With r²SCAN, we obtain for WSeS (tungsten sulfide selenide) (P-3m1) a band edge's slope at 300 K (conduction edge at a fixed lattice) of -0.17 meV/K, a band edge's zero point shift (conduction edge at a fixed lattice) of -25 meV and a band edge's shift at 300 K (conduction edge at a fixed lattice) of -58 meV.
With r²SCAN, we obtain for wurtzite-kesterite CZSiS a band edge's slope at 300 K (valence edge at a fixed lattice) of 0.04 meV/K, a band edge's zero point shift (valence edge at a fixed lattice) of 34 meV and a band edge's shift at 300 K (valence edge at a fixed lattice) of 36 meV.
Calculations on 1T-platinum(IV) sulfide with r²SCAN yield a band edge's slope at 300 K (valence edge at a fixed lattice) of 0.13 meV/K, a band edge's zero point shift (valence edge at a fixed lattice) of 17 meV and a band edge's shift at 300 K (valence edge at a fixed lattice) of 48 meV.
Calculations on marcasite-type ruthenium ditelluride with r²SCAN yield a band edge's slope at 300 K (conduction edge at a fixed lattice) of -0.10 meV/K, a band edge's zero point shift (conduction edge at a fixed lattice) of -18 meV and a band edge's shift at 300 K (conduction edge at a fixed lattice) of -39 meV.
Calculations on barium strontium oxide (Ba₅SrO₆) (C2/m) with r²SCAN yield a band edge's slope at 300 K (valence edge at a fixed lattice) of 0.27 meV/K, a band edge's zero point shift (valence edge at a fixed lattice) of 209 meV and a band edge's shift at 300 K (valence edge at a fixed lattice) of 248 meV.
Calculations on ordered W₀.₅Mo₀.₅Se₂ (P-6m2) with r²SCAN yield a band edge's slope at 300 K (conduction edge at a fixed lattice) of -0.20 meV/K, a band edge's zero point shift (conduction edge at a fixed lattice) of -30 meV and a band edge's shift at 300 K (conduction edge at a fixed lattice) of -71 meV.
With r²SCAN, we obtain for InSbS₃ (Pnma) a band edge's slope at 300 K (conduction edge at a fixed lattice) of -0.33 meV/K, a band edge's zero point shift (conduction edge at a fixed lattice) of -67 meV and a band edge's shift at 300 K (conduction edge at a fixed lattice) of -138 meV.
Calculations on ZnAlPS (R3m) with r²SCAN yield a band edge's slope at 300 K (valence edge at a fixed lattice) of 0.25 meV/K, a band edge's zero point shift (valence edge at a fixed lattice) of 71 meV and a band edge's shift at 300 K (valence edge at a fixed lattice) of 118 meV.
With r²SCAN, we obtain for ordered ZnTe₀.₁₂₅Se₀.₈₇₅ (F-43m) a band edge's slope at 300 K (conduction edge at a fixed lattice) of -0.14 meV/K, a band edge's zero point shift (conduction edge at a fixed lattice) of -25 meV and a band edge's shift at 300 K (conduction edge at a fixed lattice) of -57 meV.
With r²SCAN, we obtain for Th₃P₄ (trithorium tetraphosphide) (I-43d) a band edge's slope at 300 K (conduction edge at a fixed lattice) of 0.01 meV/K, a band edge's zero point shift (conduction edge at a fixed lattice) of -4 meV and a band edge's shift at 300 K (conduction edge at a fixed lattice) of -1 meV.
Calculations on α-calcium difluoride with r²SCAN yield a band edge's slope at 300 K (conduction edge at a fixed lattice) of -0.50 meV/K, a band edge's zero point shift (conduction edge at a fixed lattice) of -259 meV and a band edge's shift at 300 K (conduction edge at a fixed lattice) of -332 meV.
Calculations on Li7NbO6 (R3) with r²SCAN yield a band edge's slope at 300 K (conduction edge at a fixed lattice) of -0.33 meV/K, a band edge's zero point shift (conduction edge at a fixed lattice) of -491 meV and a band edge's shift at 300 K (conduction edge at a fixed lattice) of -535 meV.
Calculations on ordered Ga₀.₈₇₅Al₀.₁₂₅P (F-43m) with r²SCAN yield a band edge's slope at 300 K (conduction edge at a fixed lattice) of -0.18 meV/K, a band edge's zero point shift (conduction edge at a fixed lattice) of -39 meV and a band edge's shift at 300 K (conduction edge at a fixed lattice) of -74 meV.
Calculations on RuSbS (P21/c) with r²SCAN yield a band edge's slope at 300 K (conduction edge at a fixed lattice) of -0.24 meV/K, a band edge's zero point shift (conduction edge at a fixed lattice) of -53 meV and a band edge's shift at 300 K (conduction edge at a fixed lattice) of -97 meV.
With r²SCAN, we obtain for 4H-carborundum a band edge's slope at 300 K (valence edge at a fixed lattice) of 0.11 meV/K, a band edge's zero point shift (valence edge at a fixed lattice) of 111 meV and a band edge's shift at 300 K (valence edge at a fixed lattice) of 128 meV.
Calculations on Ga3AlN4 (Pm) with r²SCAN yield a band edge's slope at 300 K (valence edge at a fixed lattice) of 0.15 meV/K, a band edge's zero point shift (valence edge at a fixed lattice) of 124 meV and a band edge's shift at 300 K (valence edge at a fixed lattice) of 149 meV.
Calculations on ordered Mg₀.₂₅Cd₀.₇₅Te (I-42m) with r²SCAN yield a band edge's slope at 300 K (conduction edge at a fixed lattice) of -0.19 meV/K, a band edge's zero point shift (conduction edge at a fixed lattice) of -19 meV and a band edge's shift at 300 K (conduction edge at a fixed lattice) of -69 meV.
Calculations on ordered Mg₀.₅Zn₀.₅Se (Pmc2₁) with r²SCAN yield a band edge's slope at 300 K (valence edge at a fixed lattice) of 0.32 meV/K, a band edge's zero point shift (valence edge at a fixed lattice) of 63 meV and a band edge's shift at 300 K (valence edge at a fixed lattice) of 133 meV.
Calculations on In3AlO6 (R-3) with r²SCAN yield a band edge's slope at 300 K (valence edge at a fixed lattice) of 0.28 meV/K, a band edge's zero point shift (valence edge at a fixed lattice) of 284 meV and a band edge's shift at 300 K (valence edge at a fixed lattice) of 329 meV.
With r²SCAN, we obtain for Ca₂NF (calcium nitride fluoride) (Fd-3m) a band edge's slope at 300 K (conduction edge at a fixed lattice) of -0.52 meV/K, a band edge's zero point shift (conduction edge at a fixed lattice) of -160 meV and a band edge's shift at 300 K (conduction edge at a fixed lattice) of -259 meV.
With r²SCAN, we obtain for MgCdSi2As4 (I-4) a band edge's slope at 300 K (valence edge at a fixed lattice) of 0.16 meV/K, a band edge's zero point shift (valence edge at a fixed lattice) of 28 meV and a band edge's shift at 300 K (valence edge at a fixed lattice) of 60 meV.
With r²SCAN, we obtain for AgInTeSe (Cc) a band edge's slope at 300 K (valence edge at a fixed lattice) of -0.07 meV/K, a band edge's zero point shift (valence edge at a fixed lattice) of 10 meV and a band edge's shift at 300 K (valence edge at a fixed lattice) of -14 meV.
With r²SCAN, we obtain for chalcopyrite MgSnAs2 (I-42d) a band edge's slope at 300 K (conduction edge at a fixed lattice) of -0.17 meV/K, a band edge's zero point shift (conduction edge at a fixed lattice) of -18 meV and a band edge's shift at 300 K (conduction edge at a fixed lattice) of -57 meV.
Calculations on 3R-MoSeS (R3m) with r²SCAN yield a band edge's slope at 300 K (valence edge at a fixed lattice) of 0.00 meV/K, a band edge's zero point shift (valence edge at a fixed lattice) of 3 meV and a band edge's shift at 300 K (valence edge at a fixed lattice) of 3 meV.